Calculated properties

r2SCAN run on FeRu5Al4 (P4/mmm, #123) finished: volume = 13.2 Å³/atom
r2SCAN run on Li2MnN2 (Ibam, #72) finished: volume = 10.0 Å³/atom
r2SCAN run on CuHgFeS3 (C2, #5) finished: volume = 20.5 Å³/atom
r2SCAN run on BaHf5Sn3 (Cmcm) finished: volume = 26.6 Å³/atom